Computed values

V_O with added N near the a-HfO2/a-InGa3Zn2O8 interface, 0.7 Å deep in a-InGa3Zn2O8, measured from interface 1 by HSE06 (remark: one site in one model; a metastable level; the glass itself may hold the carrier; includes a wider rearrangement of the stack; this method missed its lab check) => E_t − E_v (+4/+3), a-InGa3Zn2O8 2.02 eV
clean Co(0001) single-crystal surface, ordered monolayer of the phosphonic acid C10H6F17O3P (R-PO(OH)2 → RPO3* + H2, R = 1H,1H,2H,2H-perfluorodecyl), 3.81 × 10¹⁴ molecules/cm², 2 per cell by optB88-vdW on rev-vdW-DF2 geometries (remark: not checked against measurements; uncertain by about 0.2 μB) => adsorption-induced change in the spin magnetic moment of the ferromagnetic slab 0.2 μB per molecule